- In7 Mg1 Rb2 (space group P-4m2, tetragonal): r2SCAN+rVV10 crystallographic density D_x 5.51 g/cm3, energy relative to competing phases 15 meV atom⁻¹, atomization energy per atom 2.41 eV/atom, N(E_F) 0.37 per eV per atom
- As1 Cr1 Nb10 Te15 V1 (space group Pm, monoclinic): r2SCAN crystallographic density D_x 7.39 g/cm3, energy relative to competing phases 62 meV atom⁻¹, atomization energy per atom 4.42 eV/atom, N(E_F) 0.42 per eV per atom
- As1 Cu3 Pd1 (space group P4/nmm, tetragonal): r2SCAN crystallographic density D_x 9.20 g/cm3, energy relative to competing phases 66 meV atom⁻¹, atomization energy per atom 3.80 eV/atom, N(E_F) 0.39 per eV per atom
- Mo1 Nb1 Si4 (space group P4/mmm, tetragonal): r2SCAN+rVV10 crystallographic density D_x 5.99 g/cm3, energy relative to competing phases 62 meV atom⁻¹, atomization energy per atom 5.81 eV/atom, N(E_F) 0.21 per eV per atom
- As2 Ba1 Cu2 (space group I4/mmm, tetragonal): r2SCAN crystallographic density D_x 6.61 g/cm3, atomization energy per atom 3.73 eV/atom, N(E_F) 0.481 per eV per atom
- Hf1 O6 Zr2 (space group P21/c, monoclinic): r2SCAN crystallographic density D_x 7.20 g/cm3, energy relative to competing phases 0 meV atom⁻¹, atomization energy per atom 7.63 eV/atom
- Bi3 Nd4 Te1 (space group I4/mmm, tetragonal): r2SCAN+rVV10 crystallographic density D_x 8.29 g/cm3, energy relative to competing phases -1 meV atom⁻¹, N(E_F) 0.26 per eV per atom
- Pt5Cd3 (space group P4/mmm): BEEF-vdW crystallographic density D_x 15.63 g/cm3, N(E_F) 0.84 per eV per atom
- CaYGe2 (space group Cmcm): r2SCAN crystallographic density D_x 4.42 g/cm3, energy relative to competing phases 116 meV atom⁻¹, atomization energy per atom 4.24 eV/atom, N(E_F) 0.50 per eV per atom
- HgZr3N2 (space group P-6m2): r2SCAN crystallographic density D_x 8.97 g/cm3, atomization energy per atom 5.86 eV/atom, N(E_F) 0.686 per eV per atom
- Mo3S4 (space group R-3), no spin: r2SCAN crystallographic density D_x 5.11 g/cm3, atomization energy per atom 4.89 eV/atom, N(E_F) 0.575 per eV per atom; vs lab value: Mo3S4 (R-3): density 5.2 g/cm³ (X-ray density from lattice parameters)
- Hg3 Mo4 Nb4 Pd1 (space group C2/m, monoclinic): r2SCAN crystallographic density D_x 11.54 g/cm3, energy relative to competing phases 159 meV atom⁻¹, atomization energy per atom 4.46 eV/atom, N(E_F) 0.68 per eV per atom
- Al2 Fe1 Os1 Ta2 (space group Cmcm, orthorhombic): r2SCAN crystallographic density D_x 12.32 g/cm3, energy relative to competing phases 48 meV atom⁻¹, atomization energy per atom 6.37 eV/atom, N(E_F) 0.66 per eV per atom
- EuGe26Si26Se (space group R3m): r2SCAN crystallographic density D_x 4.03 g/cm3, energy relative to competing phases 142 meV atom⁻¹, atomization energy per atom 4.15 eV/atom, N(E_F) 0.04 per eV per atom
- As2 Mn1 O4 (space group P42/mbc, tetragonal): r2SCAN+U crystallographic density D_x 4.20 g/cm3, energy relative to competing phases 18 meV atom⁻¹
- C6 La1 Th2 (space group C2/c, monoclinic): r2SCAN crystallographic density D_x 7.71 g/cm3, energy relative to competing phases 7 meV atom⁻¹, atomization energy per atom 7.19 eV/atom, N(E_F) 0.33 per eV per atom
- ordered HfGe0.125Si0.875 (space group Pm, monoclinic): r2SCAN crystallographic density D_x 10.32 g/cm3, energy relative to competing phases 4 meV atom⁻¹, atomization energy per atom 6.30 eV/atom, N(E_F) 0.18 per eV per atom
- Bi1 Co1 O6 Te1 (space group P-31c, trigonal): r2SCAN crystallographic density D_x 7.32 g/cm3, energy relative to competing phases -45 meV atom⁻¹, atomization energy per atom 4.20 eV/atom
- Ag2 Mg1 Pt5 (space group P2/m, monoclinic): r2SCAN crystallographic density D_x 16.11 g/cm3, energy relative to competing phases 46 meV atom⁻¹, atomization energy per atom 4.77 eV/atom, N(E_F) 0.61 per eV per atom
- Co1 Cr1 Nb1 Ni1 O6 (space group Pna21, orthorhombic): r2SCAN+rVV10 crystallographic density D_x 5.61 g/cm3, energy relative to competing phases 53 meV atom⁻¹, atomization energy per atom 5.87 eV/atom
- Cu1 Ge48 Ti47 (space group Pm, monoclinic): r2SCAN crystallographic density D_x 6.29 g/cm3, atomization energy per atom 4.87 eV/atom, N(E_F) 0.314 per eV per atom
- ordered PdIn0.5Al0.5 (space group P4/mmm, tetragonal): r2SCAN crystallographic density D_x 9.30 g/cm3, atomization energy per atom 4.28 eV/atom, N(E_F) 0.305 per eV per atom
- O10 P2 Ti1 W1 (space group P21, monoclinic): r2SCAN+U crystallographic density D_x 3.99 g/cm3, energy relative to competing phases 29 meV atom⁻¹
- K2Zn13Te14 (space group P-4m2): r2SCAN+rVV10 crystallographic density D_x 5.41 g/cm3, energy relative to competing phases 27 meV atom⁻¹, atomization energy per atom 2.62 eV/atom
- Ir1 K3 La1 O6 (space group R-3c, rhombohedral): PBEsol crystallographic density D_x 4.92 g/cm3, energy relative to competing phases 25 meV atom⁻¹
- Lu2 Mg1 Ni1 O6 (space group P21/c, monoclinic): r2SCAN+U crystallographic density D_x 8.49 g/cm3, energy relative to competing phases 22 meV atom⁻¹
- Fe2 Mn2 O13 Sr6 (space group Pc, monoclinic): r2SCAN+U crystallographic density D_x 5.21 g/cm3, energy relative to competing phases 20 meV atom⁻¹, N(E_F) 0.04 per eV per atom
- Mo3O2S4 (space group Cm): r2SCAN crystallographic density D_x 4.78 g/cm3, energy relative to competing phases 54 meV atom⁻¹, atomization energy per atom 5.12 eV/atom
- Ni5 O19 Sr10 (space group Immm, orthorhombic): r2SCAN crystallographic density D_x 5.52 g/cm3, energy relative to competing phases 29 meV atom⁻¹, atomization energy per atom 5.05 eV/atom, N(E_F) 0.22 per eV per atom
- Mn2Fe2NiBi4 (space group C2/m): r2SCAN crystallographic density D_x 9.69 g/cm3, energy relative to competing phases 220 meV atom⁻¹, atomization energy per atom 3.14 eV/atom, N(E_F) 0.56 per eV per atom
- Cu1 Li1 O2 (space group C2/m, monoclinic): r2SCAN+U+rVV10 crystallographic density D_x 4.50 g/cm3, energy relative to competing phases 45 meV atom⁻¹
- Er4 Ga1 Na3 O32 Pd24 (space group Im-3, cubic): r2SCAN crystallographic density D_x 8.43 g/cm3, energy relative to competing phases 57 meV atom⁻¹